Relaxed structures from a DFT study of the reaction InMe3 → InMe2* + Me* (dissociative adsorption) on W(110), with half a layer of O in threefold hollows (2×1)

They can include metastable forms and reference structures, such as a clean host or a free molecule. Learned potentials proposed many of the starting structures, and made any amorphous part.

A slab (C3H9InO8W64), relaxed in r2SCAN+rVV10 with the first 32 atoms held:
85
Lattice="10.9511 0 0 -3.6504 10.3248 0 0 0 25" pbc="T T F"
W 0.913 1.291 6
W 3.65 1.291 6
W 6.388 1.291 6
W 9.126 1.291 6
W 0 3.872 6
W 2.738 3.872 6
W 5.475 3.872 6
W 8.213 3.872 6
W -0.913 6.453 6
W 1.825 6.453 6
W 4.563 6.453 6
W 7.301 6.453 6
W -1.825 9.034 6
W 0.913 9.034 6
W 3.65 9.034 6
W 6.388 9.034 6
W 0 0 8.235
W 2.738 0 8.235
W 5.476 0 8.235
W 8.213 0 8.235
W -0.913 2.581 8.235
W 1.825 2.581 8.235
W 4.563 2.581 8.235
W 7.301 2.581 8.235
W -1.825 5.162 8.235
W 0.913 5.162 8.235
W 3.65 5.162 8.235
W 6.388 5.162 8.235
W -2.738 7.744 8.235
W 0 7.744 8.235
W 2.738 7.744 8.235
W 5.475 7.744 8.235
W 0.903 1.299 10.501
W 3.632 1.302 10.46
W 6.379 1.299 10.504
W 9.109 1.303 10.46
W -0.009 3.881 10.5
W 2.72 3.883 10.461
W 5.465 3.882 10.498
W 8.196 3.884 10.459
W -0.922 6.463 10.501
W 1.806 6.464 10.46
W 4.554 6.462 10.5
W 7.283 6.465 10.46
W -1.834 9.044 10.501
W 0.895 9.046 10.462
W 3.642 9.044 10.5
W 6.371 9.045 10.46
W 5.366 0.08 12.664
W 10.851 0.081 12.667
W 1.841 2.556 12.716
W 7.319 2.566 12.71
W 4.466 2.66 12.662
W 9.941 2.665 12.664
W 0.929 5.138 12.717
W 6.404 5.138 12.716
W 3.551 5.245 12.664
W 9.027 5.243 12.665
W 0.015 7.717 12.72
W 5.493 7.719 12.713
W 2.638 7.819 12.662
W 8.115 7.824 12.665
W -0.895 10.298 12.717
W 4.58 10.303 12.71
O 5.897 3.489 13.848
O 4.071 8.647 13.843
O 1.337 0.908 13.853
O 6.827 0.907 13.884
O 0.421 3.489 13.855
O -0.493 6.069 13.854
O 4.987 6.071 13.852
O -1.406 8.651 13.854
H 9.685 1.032 15.74
H 5.707 9.603 15.716
H 0.944 9.768 15.739
H 2.213 8.517 15.799
C 9.143 0.218 16.23
In 7.002 0.662 16.315
C 1.831 9.42 16.28
H 7.137 3.415 16.486
H 5.436 2.927 16.576
C 6.446 2.68 16.904
H 9.539 0.138 17.246
H 1.507 9.159 17.29
H 6.484 2.761 17.993

A slab (C3H9InO8W64), relaxed in r2SCAN+rVV10 with the first 32 atoms held:
85
Lattice="10.9511 0 0 -3.6504 10.3248 0 0 0 25" pbc="T T F"
W 0.913 1.291 6
W 3.65 1.291 6
W 6.388 1.291 6
W 9.126 1.291 6
W 0 3.872 6
W 2.738 3.872 6
W 5.475 3.872 6
W 8.213 3.872 6
W -0.913 6.453 6
W 1.825 6.453 6
W 4.563 6.453 6
W 7.301 6.453 6
W -1.825 9.034 6
W 0.913 9.034 6
W 3.65 9.034 6
W 6.388 9.034 6
W 0 0 8.235
W 2.738 0 8.235
W 5.476 0 8.235
W 8.213 0 8.235
W -0.913 2.581 8.235
W 1.825 2.581 8.235
W 4.563 2.581 8.235
W 7.301 2.581 8.235
W -1.825 5.162 8.235
W 0.913 5.162 8.235
W 3.65 5.162 8.235
W 6.388 5.162 8.235
W -2.738 7.744 8.235
W 0 7.744 8.235
W 2.738 7.744 8.235
W 5.475 7.744 8.235
W 0.903 1.3 10.499
W 3.633 1.305 10.465
W 6.377 1.303 10.502
W 9.108 1.301 10.46
W -0.007 3.88 10.5
W 2.722 3.882 10.465
W 5.464 3.881 10.503
W 8.197 3.884 10.458
W -0.921 6.462 10.5
W 1.808 6.463 10.462
W 4.554 6.464 10.5
W 7.284 6.468 10.457
W -1.834 9.043 10.498
W 0.894 9.043 10.457
W 3.639 9.045 10.502
W 6.369 9.047 10.462
W 5.364 0.067 12.646
W 10.846 0.083 12.665
W 1.833 2.555 12.716
W 7.319 2.563 12.704
W 4.454 2.658 12.694
W 9.936 2.664 12.666
W 0.932 5.137 12.72
W 6.409 5.143 12.71
W 3.557 5.245 12.662
W 9.031 5.245 12.659
W 0.017 7.715 12.717
W 5.491 7.724 12.715
W 2.639 7.826 12.667
W 8.114 7.827 12.662
W -0.901 10.294 12.709
W 4.574 10.303 12.72
O 1.339 0.903 13.854
O 6.794 0.908 13.883
O 0.421 3.488 13.857
O 5.943 3.513 13.852
O -0.493 6.069 13.854
O 4.989 6.072 13.854
O -1.402 8.65 13.853
O 4.077 8.653 13.858
H 3.787 2.119 14.933
H 0.946 8.988 15.812
C 4.213 2.288 15.943
H 4.429 3.351 16.048
H 2.674 8.597 16.012
In 5.999 1.021 16.198
H 7.986 2.886 16.177
H 8.722 1.283 16.385
C 1.858 9.227 16.366
H 3.412 2.001 16.629
C 7.901 1.93 16.7
H 1.673 8.996 17.417
H 8.002 2.119 17.769

A slab (C3H9InO8W64), relaxed in r2SCAN+rVV10 with the first 32 atoms held:
85
Lattice="10.9511 0 0 -3.6504 10.3248 0 0 0 25" pbc="T T F"
W 0.913 1.291 6
W 3.65 1.291 6
W 6.388 1.291 6
W 9.126 1.291 6
W 0 3.872 6
W 2.738 3.872 6
W 5.475 3.872 6
W 8.213 3.872 6
W -0.913 6.453 6
W 1.825 6.453 6
W 4.563 6.453 6
W 7.301 6.453 6
W -1.825 9.034 6
W 0.913 9.034 6
W 3.65 9.034 6
W 6.388 9.034 6
W 0 0 8.235
W 2.738 0 8.235
W 5.476 0 8.235
W 8.213 0 8.235
W -0.913 2.581 8.235
W 1.825 2.581 8.235
W 4.563 2.581 8.235
W 7.301 2.581 8.235
W -1.825 5.162 8.235
W 0.913 5.162 8.235
W 3.65 5.162 8.235
W 6.388 5.162 8.235
W -2.738 7.744 8.235
W 0 7.744 8.235
W 2.738 7.744 8.235
W 5.475 7.744 8.235
W 7.285 6.465 10.447
W 0.903 1.299 10.495
W 3.634 1.299 10.462
W 6.377 1.297 10.512
W 9.11 1.308 10.458
W -0.009 3.88 10.494
W 2.724 3.881 10.455
W 5.474 3.884 10.488
W 8.192 3.88 10.455
W -0.926 6.455 10.489
W 1.807 6.468 10.471
W 4.548 6.473 10.499
W -1.83 9.033 10.487
W 0.908 9.037 10.487
W 6.374 9.049 10.456
W 3.64 9.051 10.512
W 3.549 5.246 12.647
W 8.124 7.839 12.641
W 5.363 0.114 12.706
W 10.854 0.093 12.658
W 1.826 2.564 12.697
W 7.317 2.563 12.711
W 4.456 2.655 12.678
W 9.937 2.667 12.663
W 0.914 5.128 12.708
W 6.396 5.135 12.701
W 9.031 5.261 12.65
W 5.486 7.728 12.704
W -0.928 10.296 12.7
W 4.576 10.3 12.71
W 0.031 7.735 12.758
W 2.628 7.773 12.767
O 4.984 6.069 13.85
O 1.333 0.919 13.89
O 6.861 0.914 13.888
O 0.423 3.484 13.858
O 5.941 3.512 13.865
O -0.502 6.014 13.873
O -1.437 8.632 13.873
O 4.143 8.677 13.886
C 1.553 8.06 14.701
H 0.516 7.896 15.027
In 3.756 1.265 15.243
H 2.122 7.246 15.177
H 1.865 9.003 15.158
H 3.546 4.039 15.608
C 3.911 3.219 16.224
H -0.97 9.252 16.219
H 4.966 3.38 16.444
C -0.432 10.069 16.694
H 3.33 3.146 17.143
H 0.466 9.691 17.183
H 2.586 0.232 17.435

A slab (C3H9InO8W64), relaxed in r2SCAN+rVV10 with the first 32 atoms held:
85
Lattice="10.9511 0 0 -3.6504 10.3248 0 0 0 25" pbc="T T F"
W 0.913 1.291 6
W 3.65 1.291 6
W 6.388 1.291 6
W 9.126 1.291 6
W 0 3.872 6
W 2.738 3.872 6
W 5.476 3.872 6
W 8.213 3.872 6
W -0.913 6.453 6
W 1.825 6.453 6
W 4.563 6.453 6
W 7.301 6.453 6
W -1.825 9.034 6
W 0.913 9.034 6
W 3.65 9.034 6
W 6.388 9.034 6
W 0 0 8.235
W 2.738 0 8.235
W 5.476 0 8.235
W 8.213 0 8.235
W -0.913 2.581 8.235
W 1.825 2.581 8.235
W 4.563 2.581 8.235
W 7.301 2.581 8.235
W -1.825 5.162 8.235
W 0.913 5.162 8.235
W 3.65 5.162 8.235
W 6.388 5.162 8.235
W -2.738 7.744 8.235
W 0 7.744 8.235
W 2.738 7.744 8.235
W 5.476 7.744 8.235
W 0.902 1.301 10.499
W 3.632 1.302 10.46
W 6.378 1.3 10.499
W 9.107 1.301 10.459
W -0.009 3.883 10.5
W 2.72 3.883 10.461
W 5.466 3.883 10.499
W 8.195 3.884 10.461
W -0.924 6.463 10.5
W 1.807 6.465 10.461
W 4.554 6.463 10.5
W 7.282 6.465 10.463
W -1.834 9.045 10.497
W 0.896 9.046 10.459
W 3.641 9.044 10.499
W 6.37 9.046 10.462
W 9.929 2.659 12.649
W 5.377 0.085 12.662
W 10.853 0.085 12.665
W 1.839 2.559 12.714
W 7.314 2.557 12.714
W 4.46 2.665 12.662
W 0.93 5.144 12.71
W 6.401 5.138 12.719
W 3.551 5.248 12.666
W 9.024 5.244 12.67
W 0.018 7.724 12.712
W 5.493 7.721 12.718
W 2.642 7.827 12.663
W 8.116 7.829 12.662
W -0.897 10.303 12.714
W 4.579 10.301 12.719
O 1.338 0.911 13.849
O -0.474 6.086 13.847
O 6.809 0.912 13.854
O 0.417 3.482 13.883
O 5.892 3.489 13.852
O 4.985 6.075 13.855
O -1.4 8.655 13.852
O 4.071 8.654 13.855
H 8.7 5.214 15.53
H 8.216 3.502 15.686
H 2.476 4.768 15.915
H 1.297 6.104 15.93
C 8.826 4.299 16.119
H 10.551 0.984 16.234
In -0.021 3.703 16.291
C 1.586 5.167 16.411
H 1.302 1.286 16.621
C 0.28 1.613 16.813
H 8.426 4.503 17.116
H 1.859 5.386 17.445
H 0.058 1.462 17.871

A slab (C3H9InO8W64), relaxed in r2SCAN+rVV10 with the first 32 atoms held:
85
Lattice="10.9511 0 0 -3.6504 10.3248 0 0 0 25" pbc="T T F"
W 0.913 1.291 6
W 3.65 1.291 6
W 6.388 1.291 6
W 9.126 1.291 6
W 0 3.872 6
W 2.738 3.872 6
W 5.475 3.872 6
W 8.213 3.872 6
W -0.913 6.453 6
W 1.825 6.453 6
W 4.563 6.453 6
W 7.301 6.453 6
W -1.825 9.034 6
W 0.913 9.034 6
W 3.65 9.034 6
W 6.388 9.034 6
W 0 0 8.235
W 2.738 0 8.235
W 5.476 0 8.235
W 8.213 0 8.235
W -0.913 2.581 8.235
W 1.825 2.581 8.235
W 4.563 2.581 8.235
W 7.301 2.581 8.235
W -1.825 5.162 8.235
W 0.913 5.162 8.235
W 3.65 5.162 8.235
W 6.388 5.162 8.235
W -2.738 7.744 8.235
W 0 7.744 8.235
W 2.738 7.744 8.235
W 5.475 7.744 8.235
W 0.899 1.293 10.488
W 3.632 1.304 10.471
W 6.376 1.308 10.501
W 9.11 1.302 10.451
W -0.006 3.878 10.492
W 2.725 3.88 10.477
W 5.463 3.883 10.513
W 8.195 3.886 10.452
W -0.929 6.46 10.485
W 1.814 6.462 10.462
W 4.55 6.469 10.511
W 7.283 6.471 10.458
W -1.837 9.045 10.496
W 0.898 9.048 10.464
W 3.644 9.041 10.504
W 6.37 9.049 10.454
W 9.019 5.261 12.646
W 5.364 0.099 12.672
W 10.855 0.104 12.651
W 1.821 2.58 12.731
W 4.463 2.63 12.723
W 7.316 2.555 12.7
W 9.943 2.676 12.655
W 6.397 5.14 12.704
W 0.888 5.155 12.701
W 3.52 5.239 12.703
W -0.007 7.723 12.7
W 5.484 7.721 12.715
W 2.63 7.797 12.689
W 8.115 7.845 12.666
W -0.922 10.312 12.71
W 4.574 10.298 12.706
O 1.336 0.885 13.884
O 6.848 0.908 13.874
O 0.381 3.509 13.863
O 5.983 3.503 13.869
O -0.499 6.058 13.87
O 5.024 6.091 13.873
O -1.397 8.654 13.877
O 4.112 8.652 13.89
C 3.32 3.363 14.542
H 2.342 3.038 14.931
H 3.39 4.422 14.869
H 4.057 2.827 15.154
In 1.517 8.67 15.281
H 3.534 0.417 16.019
H 5.238 0.936 16.119
H 1.501 6.055 16.069
H 3.176 6.667 16.086
C 4.537 0.131 16.339
C 2.144 6.887 16.36
H 2.072 7.055 17.435
H 0.885 10.248 17.409

A slab (C3H9InO8W64), relaxed in r2SCAN+rVV10 with the first 32 atoms held:
85
Lattice="10.9511 0 0 -3.6504 10.3248 0 0 0 25" pbc="T T F"
W 0.913 1.291 6
W 3.65 1.291 6
W 6.388 1.291 6
W 9.126 1.291 6
W 0 3.872 6
W 2.738 3.872 6
W 5.475 3.872 6
W 8.213 3.872 6
W -0.913 6.453 6
W 1.825 6.453 6
W 4.563 6.453 6
W 7.301 6.453 6
W -1.825 9.034 6
W 0.913 9.034 6
W 3.65 9.034 6
W 6.388 9.034 6
W 0 0 8.235
W 2.738 0 8.235
W 5.476 0 8.235
W 8.213 0 8.235
W -0.913 2.581 8.235
W 1.825 2.581 8.235
W 4.563 2.581 8.235
W 7.301 2.581 8.235
W -1.825 5.162 8.235
W 0.913 5.162 8.235
W 3.65 5.162 8.235
W 6.388 5.162 8.235
W -2.738 7.744 8.235
W 0 7.744 8.235
W 2.738 7.744 8.235
W 5.475 7.744 8.235
W 0.899 1.293 10.487
W 3.632 1.304 10.47
W 6.376 1.307 10.501
W 9.11 1.302 10.451
W -0.006 3.878 10.492
W 2.725 3.88 10.477
W 5.463 3.882 10.513
W 8.195 3.886 10.452
W -0.928 6.46 10.486
W 1.814 6.462 10.461
W 4.55 6.468 10.511
W 7.283 6.471 10.458
W -1.837 9.045 10.496
W 0.898 9.048 10.464
W 3.644 9.041 10.504
W 6.369 9.048 10.454
W 9.019 5.26 12.646
W 5.364 0.098 12.672
W 10.855 0.104 12.652
W 1.822 2.58 12.73
W 4.462 2.627 12.724
W 7.314 2.555 12.699
W 9.943 2.676 12.654
W 6.398 5.139 12.705
W 0.89 5.154 12.702
W 3.521 5.241 12.702
W -0.007 7.722 12.699
W 5.484 7.721 12.715
W 2.63 7.797 12.689
W 8.114 7.844 12.666
W -0.921 10.311 12.71
W 4.575 10.297 12.706
O 1.335 0.884 13.884
O 6.849 0.91 13.874
O 0.382 3.508 13.862
O 5.981 3.503 13.869
O -0.5 6.059 13.87
O 5.021 6.088 13.873
O -1.397 8.654 13.877
O 4.113 8.652 13.891
C 3.318 3.347 14.546
H 2.339 3.024 14.935
H 3.398 4.402 14.881
H 4.054 2.798 15.149
In 1.529 8.66 15.285
H 3.542 0.396 16.034
H 5.241 0.929 16.12
H 1.5 6.048 16.084
H 3.18 6.648 16.086
C 4.549 0.118 16.346
C 2.151 6.876 16.366
H 2.087 7.05 17.44
H 0.908 10.235 17.416

A slab (C3H9InO8W64), relaxed in r2SCAN+rVV10 with the first 32 atoms held:
85
Lattice="10.9511 0 0 -3.6504 10.3248 0 0 0 25" pbc="T T F"
W 0.913 1.291 6
W 3.65 1.291 6
W 6.388 1.291 6
W 9.126 1.291 6
W 0 3.872 6
W 2.738 3.872 6
W 5.475 3.872 6
W 8.213 3.872 6
W -0.913 6.453 6
W 1.825 6.453 6
W 4.563 6.453 6
W 7.301 6.453 6
W -1.825 9.034 6
W 0.913 9.034 6
W 3.65 9.034 6
W 6.388 9.034 6
W 0 0 8.235
W 2.738 0 8.235
W 5.476 0 8.235
W 8.213 0 8.235
W -0.913 2.581 8.235
W 1.825 2.581 8.235
W 4.563 2.581 8.235
W 7.301 2.581 8.235
W -1.825 5.162 8.235
W 0.913 5.162 8.235
W 3.65 5.162 8.235
W 6.388 5.162 8.235
W -2.738 7.744 8.235
W 0 7.744 8.235
W 2.738 7.744 8.235
W 5.475 7.744 8.235
W 0.893 1.302 10.49
W 3.637 1.3 10.455
W 6.369 1.298 10.496
W 9.108 1.305 10.472
W -0.008 3.881 10.503
W 2.724 3.886 10.457
W 5.473 3.876 10.501
W 8.203 3.876 10.479
W -0.923 6.46 10.505
W 1.808 6.471 10.457
W 4.556 6.468 10.494
W 7.284 6.464 10.457
W -1.835 9.041 10.497
W 0.892 9.043 10.457
W 3.641 9.045 10.499
W 6.37 9.046 10.457
W 5.375 0.103 12.655
W 10.848 0.095 12.653
W 1.811 2.555 12.682
W 9.932 2.624 12.749
W 4.46 2.673 12.684
W 0.911 5.143 12.696
W 6.385 5.152 12.706
W 3.538 5.262 12.654
W 9.016 5.265 12.67
W 0.017 7.729 12.717
W 5.49 7.721 12.714
W 2.639 7.831 12.664
W 8.117 7.818 12.667
W -0.903 10.3 12.711
W 4.563 10.297 12.715
W 7.312 2.583 12.751
O 1.341 0.885 13.871
O 6.801 0.865 13.883
O 0.508 3.516 13.9
O 5.907 3.513 13.899
O -0.477 6.087 13.863
O 5.01 6.086 13.87
O -1.413 8.649 13.858
O 4.065 8.646 13.857
C 8.819 3.076 14.656
H 7.817 2.796 15.011
H 9.002 4.084 15.051
H 9.494 2.385 15.184
In 3.249 3.576 15.261
H 1.573 5.641 15.914
H 3.253 6.224 15.967
H 3.132 0.994 16.122
H 4.832 1.51 16.067
C 2.588 5.403 16.232
C 3.825 1.799 16.37
H 2.607 5.242 17.31
H 3.799 1.998 17.441

A slab (C3H9InO8W64), relaxed in r2SCAN+rVV10 with the first 32 atoms held:
85
Lattice="10.9511 0 0 -3.6504 10.3248 0 0 0 25" pbc="T T F"
W 0.913 1.291 6
W 3.65 1.291 6
W 6.388 1.291 6
W 9.126 1.291 6
W 0 3.872 6
W 2.738 3.872 6
W 5.476 3.872 6
W 8.213 3.872 6
W -0.913 6.453 6
W 1.825 6.453 6
W 4.563 6.453 6
W 7.301 6.453 6
W -1.825 9.034 6
W 0.913 9.034 6
W 3.65 9.034 6
W 6.388 9.034 6
W 0 0 8.235
W 2.738 0 8.235
W 5.476 0 8.235
W 8.213 0 8.235
W -0.913 2.581 8.235
W 1.825 2.581 8.235
W 4.563 2.581 8.235
W 7.301 2.581 8.235
W -1.825 5.162 8.235
W 0.913 5.162 8.235
W 3.65 5.162 8.235
W 6.388 5.162 8.235
W -2.738 7.744 8.235
W 0 7.744 8.235
W 2.738 7.744 8.235
W 5.476 7.744 8.235
W 0.899 1.293 10.487
W 3.632 1.304 10.47
W 6.376 1.307 10.501
W 9.11 1.302 10.452
W -0.006 3.878 10.492
W 2.725 3.88 10.476
W 5.463 3.882 10.512
W 8.195 3.886 10.452
W -0.928 6.46 10.485
W 1.814 6.462 10.461
W 4.549 6.468 10.511
W 7.283 6.471 10.458
W -1.837 9.045 10.496
W 0.898 9.047 10.464
W 3.645 9.04 10.505
W 6.369 9.048 10.454
W 9.02 5.261 12.645
W 5.363 0.098 12.672
W 10.855 0.104 12.651
W 1.823 2.58 12.73
W 4.462 2.627 12.724
W 7.315 2.555 12.7
W 9.943 2.676 12.655
W 6.397 5.139 12.704
W 0.89 5.154 12.701
W 3.522 5.241 12.701
W -0.007 7.722 12.699
W 5.485 7.721 12.715
W 2.629 7.796 12.689
W 8.114 7.844 12.665
W -0.923 10.31 12.709
W 4.574 10.297 12.706
O 1.335 0.884 13.884
O 6.848 0.909 13.874
O 0.382 3.509 13.862
O 5.981 3.503 13.869
O -0.499 6.058 13.869
O 5.021 6.088 13.873
O -1.397 8.653 13.877
O 4.111 8.651 13.891
C 3.319 3.347 14.546
H 2.341 3.022 14.936
H 3.396 4.403 14.879
H 4.056 2.801 15.15
In 1.525 8.669 15.28
H 3.55 0.418 16.03
H 5.255 0.933 16.126
H 1.498 6.051 16.06
H 3.174 6.66 16.088
C 4.553 0.129 16.345
C 2.141 6.881 16.357
H 2.063 7.047 17.431
H 0.904 10.242 17.415
